| crystal | space group | functional | calculated G0W0+SOC direct band gap [eV] | lowest direct bandgap relative to the fundamental bandgap (one-shot GW with spin-orbit interaction) [eV] |
|---|---|---|---|---|
| Si2BP | I-42d | G0W0 from r²SCAN | 1.07 | 0.00 |
| orthorhombic distrontium germanide | Pnma | G0W0 from r²SCAN (with r²SCAN's spin-orbit coupling added) | 0.95 | 0.00 |
| Be3ZnSe4 | P-43m | G0W0 from r²SCAN (with r²SCAN's spin-orbit coupling added) | 4.08 | 0.00 |
| CuPt-ordered Ga0.5Al0.5As | - | G0W0 from r²SCAN (with r²SCAN's spin-orbit coupling added) | 1.79 | 0.00 |
| ScNaSi2O6 pyroxene | - | G0W0 from r²SCAN | 8.70 | 0.00 |
| Ca3Na2I8 | R-3m | G0W0 from r²SCAN (with r²SCAN's spin-orbit coupling added) | 5.94 | 0.11 |
| yttrium dititanate | P21/c | G0W0 from r²SCAN (with r²SCAN's spin-orbit coupling added) | 6.41 | 0.00 |
| zinc-blende magnesium sulfide | - | G0W0 from r²SCAN | 5.55 | 0.00 |